Calculated properties

surface-hydroxylated m-HfO2(-111) (2.3 OH_t and 2.3 OH_br per nm²), O atom (bonded to C; one of 3 alike) of intact adsorbed dicobalt hexacarbonyl tert-butylacetylene, surface concentration Γ = 0.76 nm⁻² by HSE06 ΔSCF on r2SCAN+rVV10 geometries (remark: not checked against measurements; less sure, as electrons probably drifted into a level that the hole pulls down) → core-level O 1s binding-energy shift (relative to O bonded to C in gaseous CCTBA) -0.20 eV
Pt(111) (clean surface), O atom (bonded to C, and to Pt of the surface) of intact adsorbed acetic acid, surface concentration Γ = 0.94 nm⁻² by PBEsol ΔSCF on r2SCAN+rVV10 geometries (remark: not checked against measurements) → O 1s BE shift (after adding the work function of the surface without adsorbates, reference: O attached to C in AcOH vapor) -0.57 eV
α-cristobalite SiO2(101) slab with single (Q3) silanols at a coverage of 4.9 nm⁻², O atom (in C9H22O4V; bonded to H and V; accepting 2 H bonds from O, donating an H bond to O) of the adsorbed product of the step O-H* + VO(OiPr)3 → O-V(OH)(OiPr)3*, surface concentration Γ = 0.61 nm⁻² by PBEsol ΔSCF on r2SCAN+rVV10 geometries (remark: not checked against measurements; the product may have lower forms) → core-level O 1s binding-energy shift (relative to O bonded to V in gaseous VO(OiPr)3) 0.55 eV
amorphous gallium-zinc oxide (1:5 Ga:Zn), O atom (neighbours Ga at 1.81 Å (which has 4 O), Zn at 1.95 Å (4 O), Zn at 1.95 Å (4 O); 3.18 Å from the defect) at an O vacancy holding one H (charge +1; as H on metal; the missing O was bonded to 1 Ga and 3 Zn; nearest metals Zn at 1.7 Å, Zn at 2.1 Å, Zn at 2.2 Å, Ga at 3.0 Å and Zn at 3.4 Å) by HSE06 ΔSCF on r2SCAN geometries (remark: not checked against measurements; a learned potential made the glass; without the cell's charged background, about 0.2 eV higher per unit of positive charge) → oxygen 1s core-level binding energy minus its mean value in the film without defects -0.39 eV
hydroxyl-terminated beta-Ga2O3 (010) surface carrying 5.8 OH/nm² at terminal sites and 5.8 OH/nm² at bridging sites, O atom (in HO2; bonded to O, and to Ga of the surface; accepting an H bond from O) of the adsorbed product of the step OH* + H2O2 → OOH* + H2O, surface concentration Γ = 0.73 nm⁻² by r2SCAN ΔSCF on r2SCAN+rVV10 geometries (remark: not checked against measurements; the product may have lower forms; less sure, as electrons probably drifted into a level that the hole pulls down) → O 1s core-level shift (CLS) referenced to the O with H and O as bonded neighbors in isolated gas-phase H2O2 -3.52 eV, final-state (core-hole screening) contribution to ΔE_B(O 1s), ref. O bonded to H and O in gaseous H2O2 -2.74 eV
(001)-oriented monoclinic HfO2 on amorphous SiO2, O atom (bonded to 2 Si at 1.70 to 1.71 Å and 1 Hf at 2.43 Å; 1.6 Å from the defect's centre; 0.5 Å into the amorphous SiO2 from the interface) at an O vacancy (charge +2; 0.6 Å into the amorphous SiO2 from the interface) in a stack by PBEsol ΔSCF on HSE06 geometries (remark: atoms' shifts narrowly missed their lab check; one small model of the interface; atoms move off their sites) → O 1s binding energy shift with respect to the same atom without the defect 2.56 eV, initial-state O 1s binding energy shift relative to the same atom in the defect-free structure 2.29 eV, final-state relaxation contribution to the O 1s BE shift vs. the same atom with no defect 0.27 eV
a-InGaZnO (In:Ga:Zn = 10:1:1), O atom (neighbours In at 2.16 Å (which has 5 O), In at 2.18 Å (5 O), Zn at 2.22 Å (5 O), In at 2.29 Å (6 O); 2.15 Å from the defect) at an O vacancy (charge +2; the missing O was bonded to 2 In and 1 Zn; nearest metals Zn at 1.7 Å, In at 2.5 Å, In at 2.6 Å, In at 3.4 Å and In at 3.5 Å) by HSE06 ΔSCF on r2SCAN geometries (remark: not checked against measurements; a learned potential made the glass; without the cell's charged background, about 0.2 eV higher per unit of positive charge) → oxygen 1s core-level binding energy minus its mean value in the film without defects 0.47 eV
Al2O3 layer on the (001) surface of silicon, O atom (bonded to 3 Al at 1.79 to 1.93 Å; 2.5 Å from the defect's centre; 4.6 Å into the amorphous Al2O3 from the interface) at an O vacancy (charge 0; 4.3 Å into the amorphous Al2O3 from the interface) in a stack by r2SCAN ΔSCF on HSE06 geometries (remark: atoms' shifts narrowly missed their lab check; one small model of the interface) → O 1s binding energy shift with respect to the same atom without the defect 0.07 eV
HfO2/SiO2 bilayer on (001) silicon, O atom (bonded to 3 Hf at 2.03 to 2.17 Å; 5.2 Å from the defect's centre; 1.1 Å into the amorphous HfO2 from the SiO2/HfO2 interface nearest the channel's upper face) at an O vacancy (charge 0; 0.1 Å into the amorphous SiO2 from the SiO2/HfO2 interface nearest the channel's upper face) in a stack by HSE06 ΔSCF (remark: atoms' shifts narrowly missed their lab check; one small model of the interface) → O 1s binding energy shift with respect to the same atom without the defect 0.03 eV
amorphous In-Zn oxide (In:Zn = 2:1), O atom (neighbours In at 2.17 Å (which has 5 O), In at 2.18 Å (4 O), In at 2.26 Å (6 O), In at 2.30 Å (6 O); 3.77 Å from the defect) at an O vacancy (charge 0; the missing O was bonded to 2 In and 1 Zn; nearest metals In at 1.5 Å, In at 1.9 Å, Zn at 2.1 Å, Zn at 3.6 Å and In at 3.6 Å) by HSE06 ΔSCF on r2SCAN geometries (remark: not checked against measurements; a learned potential made the glass; includes a lasting rearrangement of the glass) → oxygen 1s core-level binding energy minus its mean value in the film without defects -0.27 eV
a-InGaZnO (In:Ga:Zn = 1:2:1), O atom (neighbours Ga at 1.84 Å (which has 4 O), Zn at 1.93 Å (4 O), Zn at 1.96 Å (4 O)), defect-free, melt-quenched sample 8 by LAK ΔSCF on r2SCAN geometries (remark: not checked against measurements; a learned potential made the glass) → oxygen 1s core-level binding energy minus its mean value in the film without defects 0.06 eV
a-SiO2-coated a-InGaZnO4, O atom (bonded to 1 H at 0.97 Å, 1 Ga at 1.89 Å and 1 In at 2.22 Å; bonded to the added H; 6.3 Å into the amorphous InGaZnO4 from the interface) at C on O's site with added H (charge +7; 4.5 Å into the amorphous InGaZnO4 from the interface) in a stack by PBEsol ΔSCF on HSE06 geometries (remark: atoms' shifts narrowly missed their lab check; one small model of the interface; includes a wider rearrangement of the stack; an unsure alignment; atoms move off their sites) → O 1s binding energy shift with respect to the same atom without the defect 1.65 eV, initial-state O 1s binding energy shift relative to the same atom in the defect-free structure 1.16 eV, final-state relaxation contribution to the O 1s BE shift vs. the same atom with no defect 0.49 eV
amorphous indium-gallium oxide (3:1 In:Ga), O atom (of those within 4 Å) whose 1s level changes most at interstitial H (charge -1) by r2SCAN ΔSCF (remark: not checked against measurements; a learned potential made the glass; without the cell's charged background, about 0.2 eV higher per unit of positive charge; some sites may ionize in a larger cell; some sites aren't minima in HSE06; some sites include a lasting rearrangement of the glass; most sites probably have a lower form) → O 1s core-level shift (CLS) averaged over 34 sites and referenced to the mean O binding energy in the defect-free film -0.37 eV, O 1s core-level binding energy shift relative to the O average in the defect-free film (minimum over 34 sites) -1.00 eV, O 1s chemical shift with respect to the average O 1s binding energy in the defect-free film, highest of 34 sites 0.34 eV, chemical shift of the O 1s binding energy with respect to its average in the defect-free film, averaged over the 8 O atoms bound to 2 In and 1 Ga -0.25 eV, avg. ΔBE(O 1s) (10 sites bonded to 3 In, vs. mean O BE of the defect-free film) -0.60 eV, chemical shift of the O 1s binding energy with respect to its average in the defect-free film, averaged over the 3 O atoms bound to 3 In and 1 Ga -0.20 eV
a-HfO2-coated a-InGa3Zn2O8, O atom (bonded to 1 H at 0.96 Å, 1 Zn at 1.99 Å, 1 In at 2.17 Å and 1 Hf at 2.36 Å; bonded to the added H; 0.1 Å into the amorphous InGa3Zn2O8 from the interface) at a Ga vacancy with added 2 H (charge +2; spin moment 1 μB; 2.3 Å into the amorphous InGa3Zn2O8 from the interface) in a stack by HSE06 ΔSCF (remark: atoms' shifts narrowly missed their lab check; one small model of the interface; the mean of any spin-split line; includes a wider rearrangement of the stack; an unsure alignment; atoms move off their sites; the passivant doesn't stay bonded at the defect) → E_B − ⟨E_B⟩ for O 1s (average taken inside the amorphous InGa3Zn2O8 without the defect) 1.67 eV
adsorbate-free β-Si3N4(0001), O atom (bonded to C, and to Si of the surface; one of 2 alike) of intact adsorbed CoCp(CO)2, surface concentration Γ = 0.67 nm⁻² by r2SCAN ΔSCF on r2SCAN+rVV10 geometries (remark: not checked against measurements; the surface is metastable, as it has a lower form) → core-level O 1s binding-energy shift (relative to O bonded to C in gaseous CoCp(CO)2) -1.08 eV, initial-state part of the O 1s shift (relative to O bonded to C in gaseous CoCp(CO)2) 0.12 eV, final-state (screening) part of the O 1s shift (relative to O bonded to C in gaseous CoCp(CO)2) -1.20 eV
hydroxylated hexagonal La2O3(0001), with 10.0 OH per nm², surface O atom (bonded to 3 La, and to Mo of the adsorbate; 0.8 Å below the adsorbate-free surface's top heavy atom) beside intact adsorbed MoO2Cl2, coverage 0.83 per nm² by PBEsol ΔSCF on r2SCAN+rVV10 geometries (remark: its lab check passed, but had no case like this; one of several forms of this termination; the surface is metastable, as it has a lower form; partly dissociated, with a bond stretched by over 18%; the substrate's O line converged slowly; a bond of the surface opens; a little less sure, as it converged slowly) → ΔBE(O 1s) vs. the substrate peak 1.66 eV
Al2O3 on As-terminated GaAs(001), O atom (bonded to 3 Al at 1.75 to 1.85 Å; 3.1 Å from the defect's centre; 1.9 Å into the amorphous Al2O3 from the interface) at an As dangling bond (backed by two Ga and one As) (charge -1; 0.7 Å into the GaAs from the interface) in a stack by PBEsol ΔSCF on HSE06 geometries (remark: atoms' shifts narrowly missed their lab check; one small model of the interface) → E_B − ⟨E_B⟩ for O 1s (average taken inside the amorphous Al2O3 without the defect) 0.06 eV, O 1s ΔBE (initial-state part, ref. mean BE inside a-Al2O3 without the defect) 0.40 eV, core-hole relaxation contribution to the O 1s chemical shift vs. the defect-free a-Al2O3 interior average -0.34 eV
monoclinic HfO2(010) between W(110) electrodes with 5.6 more O per nm², O atom (bonded to 1 W at 1.96 Å and 2 Hf at 2.04 to 2.36 Å; 2.4 Å from the defect's centre; 2.2 Å into the monoclinic HfO2(010) from the electrode's outer plane) at interstitial O (1.3 Å outside the electrode's outer plane) in a stack by PBEsol ΔSCF on r2SCAN geometries (remark: atoms' shifts narrowly missed their lab check; one small model of the interface) → O 1s binding energy shift with respect to the same atom without the defect -0.20 eV, initial-state O 1s binding energy shift relative to the same atom in the defect-free structure -0.22 eV, final-state relaxation contribution to the O 1s BE shift vs. the same atom with no defect 0.02 eV
hydroxylated anatase TiO2 (001) facet with 4.7 singly coordinated OH groups per nm², O atom (bonded to H and C; donating an H bond to O) of intact adsorbed EtCOOH, surface concentration Γ = 0.78 nm⁻² by HSE06 ΔSCF on r2SCAN+rVV10 geometries (remark: not checked against measurements; the real surface's full reconstruction is left out) → core-level O 1s binding-energy shift (relative to O bonded to H and C in gaseous EtCOOH) -1.50 eV
SiO2 on GaN(1-100), O atom (bonded to 1 Si at 1.61 Å and 1 Ga at 1.78 Å with an angle of 140°; 2.9 Å from the defect's centre; 1.2 Å into the amorphous SiO2 from the interface) at an N vacancy (charge +1; 0.6 Å into the GaN from the interface) in a stack by HSE06 ΔSCF (remark: atoms' shifts narrowly missed their lab check; one small model of the interface; atoms move off their sites) → O 1s binding energy shift with respect to the same atom without the defect 0.75 eV
amorphous InGaZnO4 of low density (5.53 g/cm³), O atom (neighbours Ga at 1.82 Å (which has 4 O), Zn at 1.91 Å (3 O), Zn at 2.04 Å (5 O); 3.03 Å from the defect) at an O vacancy holding one H (charge -1; as H on metal; the missing O was bonded to 3 In and 1 Zn; nearest metals Zn at 2.1 Å, In at 2.3 Å, In at 2.5 Å, In at 2.5 Å and In at 2.8 Å) by r2SCAN ΔSCF (remark: not checked against measurements; a learned potential made the glass; it may ionize in a larger cell; metals trap two of the electrons, and in HSE06 such forms are almost never as stable as charge +1; without the cell's charged background, about 0.2 eV higher per unit of positive charge) → oxygen 1s core-level binding energy minus its mean value in the film without defects -0.65 eV
amorphous indium-gallium oxide (2:1 In:Ga), O atom (of a hydroxyl; neighbours Ga at 1.95 Å (which has 4 O), In at 2.33 Å (6 O), In at 2.34 Å (6 O); H at 0.978 Å; 0.98 Å from the defect) at an O vacancy holding two H (charge +2; as one H on metal and a hydroxyl; the missing O was bonded to 4 In; nearest metals In at 2.1 Å, In at 2.2 Å, In at 2.5 Å, In at 2.6 Å and Ga at 3.6 Å) by r2SCAN ΔSCF (remark: a learned potential made the glass; without the cell's charged background, about 0.2 eV higher per unit of positive charge) → oxygen 1s core-level binding energy minus its mean value in the film without defects 1.89 eV
amorphous gallium-zinc oxide (5:1 Ga:Zn), O atom (neighbours Ga at 1.83 Å (which has 4 O), Ga at 1.92 Å (4 O), Zn at 1.98 Å (4 O); 2.48 Å from the defect) at an O vacancy holding one H (charge +1; as H on metal; the missing O was bonded to 3 Ga; nearest metals Ga at 1.8 Å, Ga at 2.3 Å, Ga at 3.1 Å, Zn at 3.1 Å and Ga at 3.5 Å) by HSE06 ΔSCF on r2SCAN geometries (remark: not checked against measurements; a learned potential made the glass; without the cell's charged background, about 0.2 eV higher per unit of positive charge) → oxygen 1s core-level binding energy minus its mean value in the film without defects 0.21 eV
amorphous Ga-Zn oxide (Ga:Zn = 1:2), O atom (of a hydroxyl; neighbours Zn at 1.93 Å (which has 4 O), Zn at 1.97 Å (3 O); H at 0.971 Å; 0.97 Å from the defect) at interstitial H (charge -1; as a hydroxyl; nearest metals Zn at 2.4 Å, Zn at 2.5 Å, Zn at 2.6 Å, Zn at 2.6 Å and Ga at 3.2 Å) by HSE06 ΔSCF on r2SCAN geometries (remark: a learned potential made the glass; metals trap two of the electrons, and in HSE06 such forms are almost never as stable as charge +1; includes a lasting rearrangement of the glass; without the cell's charged background, about 0.2 eV higher per unit of positive charge) → oxygen 1s core-level binding energy minus its mean value in the film without defects 0.85 eV